Simulation summary

1. Ti5S4Se6 in Cm, No. 8, Cm-type order, 50% pairs of dissimilar atoms: rSCAN (remark: doubtful: it includes the strain energy of another functional's geometry) energy per atom referenced to the C2/m-ordered phase with 53% unlike pairs 0.412 meV per atom